DFT results

According to r2SCAN+rVV10, an isolated Co adatom on Ta(110) with 25% Ti in the top layer (remark: this method missed its lab check on metal adatoms; functionals disagree on its spin; the slab's magnetism may be an artefact; the added element's arrangement is assumed) has an Eb of the adatom relative to the free atom (negative = bound) of -4.632 eV.

According to RPBE, an isolated Zn adatom on Cu(111) (remark: the same calculation in r2SCAN+rVV10 missed its lab check on metal adatoms) has an Eb of the adatom relative to the free atom (negative = bound) of -0.730 eV.

At the PBEsol level, a single Ni adatom on Ru(0001) under 1.5% of biaxial tension (remark: the same calculation in r2SCAN+rVV10 missed its lab check on metal adatoms) shows an Eb of the adatom relative to the free atom (negative = bound) of -4.809 eV.

According to r2SCAN+rVV10, a single gallium adatom on the hydrogen-terminated (111) surface of silicon (one hydrogen atom per top-layer atom) (remark: this method missed its lab check on metal adatoms; may depend on the cell and k-mesh) has an Eb of the adatom relative to the free atom (negative = bound) of -0.820 eV.

According to r2SCAN+rVV10, an isolated Pd adatom on Re(0001) (remark: this method missed its lab check on metal adatoms) has an Eb of the adatom relative to the free atom (negative = bound) of -4.394 eV.

At the RPBE level, a single C adatom on clean RuO2(110) (remark: not checked against measurements; a lower site may have been missed; the adatom is metastable, as it's lower once it enters or rearranges the surface; the slab's magnetism may be an artefact) shows an Eb of the adatom relative to the free atom (negative = bound) of -5.552 eV.

At the PBEsol level, a single Ru adatom on Au(111) under 1.5% of biaxial tension (remark: the same calculation in r2SCAN+rVV10 missed its lab check on metal adatoms) shows an Eb of the adatom relative to the free atom (negative = bound) of -3.829 eV.

At the PBEsol level, an isolated Cl adatom on Os(0001) (remark: not checked against measurements) shows an Eb of the adatom relative to the free atom (negative = bound) of -3.955 eV.